Simulation summary

Within optB88-vdW+U, ordered AgZnAl₀.₅Ga₀.₅Te₃ in P1 (remark: doubtful: it includes the strain energy of another functional's geometry) is found to have an enthalpy of mixing ΔH_mix from the Cm end members AgZnGaTe₃ and AgZnAlTe₃ of 0.232 meV per atom.